In5Zr4Zn in P4/mmm; r2SCAN+SOC; density of states within about 0.2 eV of the Fermi level 0.565 states/eV per atom
L12 Co3Ti in Pm-3m, ε_biax = +3% in the (110) plane; DFT-LDA; density of states within about 0.2 eV of the Fermi level 1.440 states/eV per atom; mean Fermi velocity 2.321 10⁵ m/s; spin polarisation near the Fermi level -10.83 %; largest spin moment on one atom 0.150 μB
gamma''-NbNi3 in I4/mmm, -0.75% biaxial strain in the (001) plane; vdW-DF-cx; density of states within about 0.2 eV of the Fermi level 0.421 states/eV per atom; mean Fermi velocity 4.006 10⁵ m/s
MnCrSe4 in C2/m; r2SCAN+rVV10; density of states within about 0.2 eV of the Fermi level 0.306 states/eV per atom; spin polarisation near the Fermi level 49.96 %; largest spin moment on one atom 3.319 μB
CaCuAs in P-6m2; DFT-LDA; density of states within about 0.2 eV of the Fermi level 0.280 states/eV per atom; mean Fermi velocity 4.216 10⁵ m/s; shear modulus (Hill average) 46.34 GPa; Young's modulus (Hill average) 115.9 GPa; elastic constant C11 179.4 GPa; elastic constant C12 69.88 GPa
Nb2SiC in P63/mmc, ε_biax = -1% in the (0001) plane; DFT (PBEsol); density of states within about 0.2 eV of the Fermi level 0.371 states/eV per atom; energy relative to the unstrained cell 2.483 meV/atom; mean in-plane stress, positive in tension -2.895 GPa
Ir3MoTi4 in I4/mmm; DFT (PBEsol); density of states within about 0.2 eV of the Fermi level 0.535 states/eV per atom; shear modulus (Hill average) 83.58 GPa; Young's modulus (Hill average) 224.4 GPa; elastic constant C11 370.3 GPa; elastic constant C12 163.2 GPa; elastic constant C13 166.3 GPa
Fe2UP2 in P4/nmm, ε_biax = +0.5% in the (001) plane; DFT (PBEsol); density of states within about 0.2 eV of the Fermi level 1.008 states/eV per atom; spin polarisation near the Fermi level 41.21 %; largest spin moment on one atom 0.349 μB; energy relative to the unstrained cell 0.711 meV/atom; mean in-plane stress, positive in tension 1.711 GPa
LuFeGe2 in Cmcm, -4.5% biaxial strain in the (001) plane; HSE06 hybrid DFT (remark: doubtful: the k-mesh, or the interpolation on it, may be too coarse); density of states within about 0.2 eV of the Fermi level 0.539 states/eV per atom
Mg4Pt3Al in P4/mmm; r2SCAN meta-GGA; density of states within about 0.2 eV of the Fermi level 0.298 states/eV per atom
GaAl4Zn3 in R-3m, [1-100]–[11-20] shear strain: +3.6%; vdW-DF3-opt2; density of states within about 0.2 eV of the Fermi level 0.342 states/eV per atom
Al4NP2Sb in Amm2, [010]–[001] shear strain: +1.5%; BEEF-vdW; density of states within about 0.2 eV of the Fermi level 0.148 states/eV per atom; energy relative to the unstrained cell 0.805 meV/atom; shear stress 0.858 GPa
Cd3Au2Y3 in P-62m; r2SCAN meta-GGA (remark: doubtful); density of states within about 0.2 eV of the Fermi level 0.799 states/eV per atom
YPd4Cu2In in R-3m; vdW-DF3-opt2 (remark: doubtful); density of states within about 0.2 eV of the Fermi level 0.454 states/eV per atom
Ag5Pd in Cmmm; DFT (PBEsol); density of states within about 0.2 eV of the Fermi level 0.265 states/eV per atom
ZnFeMnV in F-43m; DFT-LDA (remark: doubtful: the cell isn't fully relaxed); density of states within about 0.2 eV of the Fermi level 0.573 states/eV per atom; mean Fermi velocity 2.525 10⁵ m/s; largest spin moment on one atom 0.001 μB
PbGeP2 in I-42d; WC; density of states within about 0.2 eV of the Fermi level 0.040 states/eV per atom
Ta3W3Mo2 in Immm, +1.2% uniaxial strain along [001]; DFT (PBEsol); density of states within about 0.2 eV of the Fermi level 0.471 states/eV per atom; energy relative to the unstrained cell 2.189 meV/atom; uniaxial stress, positive in tension 3.579 GPa
ordered PbTe0.5Se0.5 in P4/mmm, at the lattice parameters of Ba2TeSe; DFT (PBEsol); density of states within about 0.2 eV of the Fermi level 0.607 states/eV per atom; mean Fermi velocity 3.524 10⁵ m/s
ScH3 in R-3c, under an applied pressure of 10 GPa; DFT-LDA; density of states within about 0.2 eV of the Fermi level 0.095 states/eV per atom
BiCuAg in I4/mmm; DFT-LDA; density of states within about 0.2 eV of the Fermi level 0.424 states/eV per atom; shear modulus (Hill average) 23.57 GPa; Young's modulus (Hill average) 65.08 GPa; elastic constant C11 128.1 GPa; elastic constant C12 54.69 GPa; elastic constant C13 81.29 GPa
HfKCl3 in P63/mmc; r2SCAN+SOC (remark: doubtful); density of states within about 0.2 eV of the Fermi level 0.350 states/eV per atom
rocksalt VN in Fm-3m, under an applied pressure of 16 GPa; HSE06 hybrid DFT; density of states within about 0.2 eV of the Fermi level 0.579 states/eV per atom; mean Fermi velocity 6.415 10⁵ m/s
Sn2GeCuSe4 in Pm; r2SCAN meta-GGA; density of states within about 0.2 eV of the Fermi level 0.431 states/eV per atom